* CuLa3O6 (No. 10): strained cells' stresses (r2SCAN+U) longitudinal elastic constant supplied to AMSET 199 GPa
* AgBa2O4Sc (No. 123): strained cells' stresses (r2SCAN) longitudinal elastic constant supplied to AMSET 139 GPa
* BiGeTe3 (No. 162), temperature: 600, bands: hse06, carriers: electrons, doping: 19: strained cells' stresses (r2SCAN+rVV10) longitudinal elastic constant supplied to AMSET 41 GPa
* S3Sr2Zn (No. 62): strained cells' stresses (r2SCAN+rVV10) longitudinal elastic constant supplied to AMSET 100 GPa
* Bi2GeTe4 (No. 166): strained cells' stresses (r2SCAN+rVV10) longitudinal elastic constant supplied to AMSET 62 GPa
* AgInS3Zn (No. 8): strained cells' stresses (r2SCAN+rVV10) longitudinal elastic constant supplied to AMSET 94 GPa
* sulvanite-type Cu3Te4V, temperature: 900, carriers: electrons, doping: 19: strained cells' stresses (r2SCAN+rVV10) longitudinal elastic constant supplied to AMSET 67 GPa
* Cu2SSe2Zr (No. 12): strained cells' stresses (r2SCAN) longitudinal elastic constant supplied to AMSET 87 GPa
* Lu3CuO6 (P-1): strained cells' stresses (r2SCAN+U) longitudinal elastic constant supplied to AMSET 268 GPa
* HfSe2 (No. 164), temperature: 600, bands: hse06, carriers: electrons, doping: 19: strained cells' stresses (r2SCAN+rVV10) longitudinal elastic constant supplied to AMSET 68 GPa
* Li2Se3Sn2 (No. 166), temperature: 600, bands: hse06, carriers: electrons, doping: 19: strained cells' stresses (r2SCAN+rVV10) longitudinal elastic constant supplied to AMSET 83 GPa
* GaO2Tl (No. 46): strained cells' stresses (r2SCAN) longitudinal elastic constant supplied to AMSET 100 GPa
* Na2GeSe3 (P21/c): strained cells' stresses (r2SCAN) longitudinal elastic constant supplied to AMSET 31 GPa
* Li3Sb (No. 194): strained cells' stresses (r2SCAN+rVV10) longitudinal elastic constant supplied to AMSET 65 GPa
* LiCuO (I4/mmm): strained cells' stresses (r2SCAN) longitudinal elastic constant supplied to AMSET 128 GPa
* wurtzite-derived Mg2N3Sb: strained cells' stresses (r2SCAN) longitudinal elastic constant supplied to AMSET 211 GPa